First-principles data

6R-TaSe2 | optB86b-vdW | density 8.58 g/cm^3 | E_compound − E_competing phases 7 meV atom⁻¹ | DOS at E_F 0.65 per eV per atom; vs observed: TaSe2 (α): density 8.6 g/cm³
GaTh2 (I4/mcm) | PBE | density 10.64 g/cm^3 | E_compound − E_competing phases -18 meV atom⁻¹ | crystal binding energy relative to isolated atoms 5.43 eV/atom | DOS at E_F 0.97 per eV per atom
Cs3NO4 (Pmmn) | PBE | density 4.63 g/cm^3 | E_compound − E_competing phases 73 meV atom⁻¹ | crystal binding energy relative to isolated atoms 3.42 eV/atom
NiO2 (P-3m1) | PBE | density 4.04 g/cm^3 | crystal binding energy relative to isolated atoms 4.37 eV/atom
matlockite-type BaIF (P4/nmm) | rev-vdW-DF2 | density 5.50 g/cm^3; vs observed: BaIF (P4/nmm): density 5.45 g/cm³ (Eu-doped)
ScLuLa2O6 (R3) | r2SCAN | density 6.61 g/cm^3 | E_compound − E_competing phases 111 meV atom⁻¹ | crystal binding energy relative to isolated atoms 7.02 eV/atom
SnYSbO6 (Pna2_1) | r2SCAN | density 6.36 g/cm^3 | E_compound − E_competing phases 5 meV atom⁻¹ | crystal binding energy relative to isolated atoms 5.37 eV/atom
RbLuO2 (R-3m) | r2SCAN | density 7.47 g/cm^3 | E_compound − E_competing phases -98 meV atom⁻¹ | crystal binding energy relative to isolated atoms 5.64 eV/atom; vs observed: density 7.6 g/cm³
Re4Ga3Si5 (P4mm) | r2SCAN | density 11.27 g/cm^3 | E_compound − E_competing phases 55 meV atom⁻¹ | crystal binding energy relative to isolated atoms 5.46 eV/atom | DOS at E_F 0.20 per eV per atom
LaPtP (I41md) | r2SCAN+rVV10 | density 9.62 g/cm^3 | crystal binding energy relative to isolated atoms 6.17 eV/atom | DOS at E_F 0.41 per eV per atom
Be2Ru2Sm (I4/mmm) | r2SCAN | density 8.10 g/cm^3 | E_compound − E_competing phases 224 meV atom⁻¹ | DOS at E_F 0.76 per eV per atom
CsC2 (R-3m) | r2SCAN+rVV10 | density 2.42 g/cm^3 | crystal binding energy relative to isolated atoms 5.44 eV/atom
LiAlS2 (Pna21) | r2SCAN | density 2.05 g/cm^3 | E_compound − E_competing phases -93 meV atom⁻¹ | crystal binding energy relative to isolated atoms 4.24 eV/atom
Bi2TeO6 (Cmce) | r2SCAN | density 8.82 g/cm^3 | E_compound − E_competing phases 8 meV atom⁻¹ | crystal binding energy relative to isolated atoms 3.91 eV/atom
ThW2Si2C (P4/mmm) | r2SCAN | density 11.55 g/cm^3 | E_compound − E_competing phases -39 meV atom⁻¹ | crystal binding energy relative to isolated atoms 6.91 eV/atom | DOS at E_F 0.40 per eV per atom
CsAsO2 (Pbcm) | r2SCAN+rVV10 | density 4.64 g/cm^3 | E_compound − E_competing phases -10 meV atom⁻¹ | crystal binding energy relative to isolated atoms 4.06 eV/atom